First-principles data

Task: estimate the linear response in PBEsol result for NiAs-type TiSb.
Answer: EPC constant λ 0.33

Q: What does r2SCAN give for TaB4 [#63]?
A: The formation enthalpy is -0.33 eV/atom.